Q: What does r2SCAN give for IrZr₂Si₂ in Immm, orthorhombic?
A: The reflectance at 450 nm is 45 %, the reflectance at 550 nm is 49 %, the reflectance at 633 nm is 50 % and the reflectance at 650 nm is 50 %.

Task: estimate the r2SCAN result for the 237Np Mössbauer spectrum of K2Rh2NpS6 in C2/m.
Answer: Np Mössbauer shift δ (w.r.t. NpAl₂) -6 mm/s